Calculated properties

monoclinic Al2Pd5 (001) surface (C2/c), t_film = 10.7 Å | BEEF-vdW | average DOS within approximately ±0.2 eV of the Fermi level: 0.428 states/eV per atom
tetragonal Zn2RuHf3 (110) surface (P4/mmm), t_film = 6.9 Å | DFT-HSE06 | E_vac − E_F: 4.39 eV